Computed values

compound	space group	functional	Bader volume averaged over Tl sites [Å3]	Bader volume averaged over Ti sites [Å3]	Bader volume averaged over Br sites [Å3]
Tl₃TiBr₇	Cm	r2SCAN+rVV10	32.1	9.3	36.4